Simulation summary

Within vdW-DF2, the SiF4 adsorption complex on clean Ta(110) (coverage 0.81 per nm², intact) (remark: at best metastable, as a reacted form is lower in r2SCAN+rVV10) is found to have a shortest bond from adsorbate F to surface Ta of 2.19 Å.